Computed values

| crystal | symmetry | theory | result |
|---|---|---|---|
| Ni4Sc7Y3 | C2/m | DFT-r2SCAN | nearest neighbours (Sc–Ni) 2.52 Å; nearest neighbours (Y–Ni) 3.00 Å |
| LaScAl | P4/nmm | DFT-r2SCAN | nearest neighbours (Sc–Al) 2.94 Å; nearest neighbours (La–Al) 3.27 Å |
| AlZnCaSr | F-43m | DFT-r2SCAN | nearest neighbours (Ca–Zn) 3.31 Å; nearest neighbours (Sr–Al) 3.31 Å; nearest neighbours (Sr–Zn) 3.31 Å |
| MnFe2Ni9 | P4/mmm | DFT-r2SCAN | nearest neighbours (Fe–Ni) 2.46 Å; nearest neighbours (Ni–Ni) 2.48 Å; nearest neighbours (Mn–Ni) 2.49 Å |
| In2MgPbI6 | R3 | r2SCAN+rVV10 | nearest neighbours (Mg–I) 2.90 Å; nearest neighbours (Pb–I) 3.17 Å; nearest neighbours (In–I) 3.46 Å |
| RuCs2Br5Cl | I4mm | r2SCAN+rVV10 | nearest neighbours (Ru–Cl) 2.32 Å; nearest neighbours (Ru–Br) 2.47 Å; nearest neighbours (Cs–Br) 3.70 Å |
| K2NdTbSe4 | P2/m | r2SCAN+rVV10 | nearest neighbours (Tb–Se) 2.89 Å; nearest neighbours (Nd–Se) 2.96 Å; nearest neighbours (K–Se) 3.26 Å |
| Al2La5Sb | I4/mcm | DFT-r2SCAN | nearest neighbours (Al–Al) 2.78 Å; nearest neighbours (La–Al) 3.25 Å; nearest neighbours (La–Sb) 3.45 Å |
| GdWB4 | Pbam | DFT-r2SCAN | nearest neighbours (B–B) 1.76 Å; nearest neighbours (W–B) 2.37 Å; nearest neighbours (Gd–B) 2.69 Å |
| VZrBa2O6 | I4/mmm | r2SCAN+U | nearest neighbours (V–O) 1.88 Å; nearest neighbours (Zr–O) 2.09 Å; nearest neighbours (Ba–O) 2.87 Å |
| AmCrBa2O6 | Fm-3m | r2SCAN+U | nearest neighbours (Cr–O) 2.01 Å; nearest neighbours (Am–O) 2.12 Å; nearest neighbours (Ba–O) 2.92 Å |
| TeSO4 | C2/c | r2SCAN+rVV10 | nearest neighbours (S–O) 1.45 Å; nearest neighbours (Te–O) 1.91 Å |
| IrCdBa2O6 | Fm-3m | DFT-r2SCAN | nearest neighbours (Ir–O) 1.93 Å; nearest neighbours (Cd–O) 2.24 Å; nearest neighbours (Ba–O) 2.95 Å |
| AlAu4Mn | C2/m | DFT-r2SCAN | nearest neighbours (Au–Al) 2.69 Å; nearest neighbours (Mn–Au) 2.76 Å |
| AlMn3C2 | P6_3/mmc | DFT-r2SCAN | nearest neighbours (Mn–C) 1.93 Å; nearest neighbours (Mn–Al) 2.70 Å |
| RuMn3Sc2 | C2/m | DFT-r2SCAN | nearest neighbours (Mn–Mn) 2.52 Å; nearest neighbours (Mn–Ru) 2.61 Å; nearest neighbours (Sc–Ru) 2.88 Å |
| Mg5Pd2AuIn2 | P4/mbm | DFT-r2SCAN | nearest neighbours (Mg–Pd) 2.62 Å; nearest neighbours (Mg–Au) 2.78 Å; nearest neighbours (Pd–In) 2.90 Å |
| Pa2ScB6C3 | P6/mmm | DFT-r2SCAN | nearest neighbours (B–C) 1.50 Å; nearest neighbours (Sc–B) 2.47 Å; nearest neighbours (Pa–C) 2.56 Å |
| Rb2SrUSe4 | P2/m | r2SCAN+rVV10 | nearest neighbours (U–Se) 2.81 Å; nearest neighbours (Sr–Se) 3.08 Å; nearest neighbours (Rb–Se) 3.35 Å |
| V2ThCaO8 | I-4m2 | DFT-r2SCAN | nearest neighbours (V–O) 1.71 Å; nearest neighbours (Th–O) 2.37 Å; nearest neighbours (Ca–O) 2.39 Å |
| Pu2HCl3 | C2/m | DFT-r2SCAN | nearest neighbours (Pu–H) 2.39 Å; nearest neighbours (Pu–Cl) 2.80 Å |
| BiIn6Mg | C2/m | DFT-r2SCAN | nearest neighbours (In–In) 2.95 Å; nearest neighbours (Mg–In) 2.96 Å; nearest neighbours (In–Bi) 3.03 Å |
| Mn2LaAs2 | I4/mmm | DFT-r2SCAN | nearest neighbours (Mn–As) 2.53 Å; nearest neighbours (La–As) 3.27 Å |
| Pd4Sn3Ge | Pm | DFT-r2SCAN | nearest neighbours (Pd–Ge) 2.50 Å; nearest neighbours (Pd–Sn) 2.65 Å |